Simulation summary

4H-silicon carbide, nearest-neighbor O(i)–V(Si) pair, 4H polytype, charge +1, spin 1/2, on the hexagonal site of Si, about Cs symmetry, nucleus: C with 3 Si at 1.84 Å, with the most spin by DD-PBE0 on HSE06 geometries (remark: a lower, rearranged state exists) -> carbon-13 contact hyperfine coupling 86.5 MHz, anisotropic ¹³C HFC A_aniso (A∥ = A_iso + 2A_aniso) 61.5 MHz, spin density integrated over the atom's Voronoi cell 0.687 electrons